formula  space group  functional  result
ZrCoSn intermetallic  #189  r²SCAN  n(Zr 4d) per atom summed over filled states 3.2; barycentre of the filled part of the Zr 4d band referenced to the Fermi energy -2.35 eV; n(Co 3d) per atom summed over filled states 7.9; barycentre of the filled part of the Co 3d band referenced to the Fermi energy -2.01 eV; n(Sn 5s) per atom summed over filled states 1.3; barycentre of the filled part of the Sn 5s band referenced to the Fermi energy -8.36 eV
K2CuVTe4  Fddd  r2SCAN+rVV10  n(Te 5s) per atom summed over filled states 1.8; band center ε_5s − E$_{VBM}$ of occupied Te states -10.69 eV; n(Te 5p) per atom summed over filled states 4.7; band center ε_5p − E$_{VBM}$ of occupied Te states -2.18 eV
C$_5$H$_{12}$Cl$_2$N$_4$OZn  #2  r2SCAN+rVV10  n(Zn 3d) per atom summed over filled states 10; band center ε_3d − E$_{VBM}$ of occupied Zn states -5.12 eV; n(C 2p) per atom summed over filled states 2.6; band center ε_2p − E$_{VBM}$ of occupied C states -5.23 eV; n(O 2p) per atom summed over filled states 4.1; band center ε_2p − E$_{VBM}$ of occupied O states -5.42 eV
MgPt2In4  R-3m  r²SCAN  n(Pt 5d) per atom summed over filled states 9.1; barycentre of the filled part of the Pt 5d band referenced to the Fermi energy -3.52 eV; n(In 5s) per atom summed over filled states 1.2; barycentre of the filled part of the In 5s band referenced to the Fermi energy -5.60 eV; n(In 5p) per atom summed over filled states 2.0; barycentre of the filled part of the In 5p band referenced to the Fermi energy -3.25 eV
C$_2$H$_8$Cl$_3$CuN  #2  r2SCAN+rVV10  n(N 2p) per atom summed over filled states 3.4; band center ε_2p − E$_{VBM}$ of occupied N states -7.46 eV; n(H 1s) per atom summed over filled states 0.6; band center ε_1s − E$_{VBM}$ of occupied H states -5.61 eV; n(Cu 3d) per atom summed over filled states 9.4; band center ε_3d − E$_{VBM}$ of occupied Cu states -2.08 eV
K$_2$AgMgBr$_5$ (potassium silver magnesium bromide)  #36  r2SCAN+rVV10  n(K 3p) per atom summed over filled states 6.0; band center ε_3p − E$_{VBM}$ of occupied K states -12.18 eV; n(Ag 4d) per atom summed over filled states 9.9; band center ε_4d − E$_{VBM}$ of occupied Ag states -1.93 eV; n(Br 4p) per atom summed over filled states 5.7; band center ε_4p − E$_{VBM}$ of occupied Br states -1.78 eV
AgMnP2O7  P21/c  r2SCAN+U  n(O 2p) per atom summed over filled states 5.0; band center ε_2p − E$_{VBM}$ of occupied O states -3.98 eV
KBaVO4  Pnma  r²SCAN  n(K 3p) per atom summed over filled states 6.0; band center ε_3p − E$_{VBM}$ of occupied K states -11.68 eV; n(Ba 5p) per atom summed over filled states 5.9; band center ε_5p − E$_{VBM}$ of occupied Ba states -9.87 eV; n(V 3d) per atom summed over filled states 3.0; band center ε_3d − E$_{VBM}$ of occupied V states -2.54 eV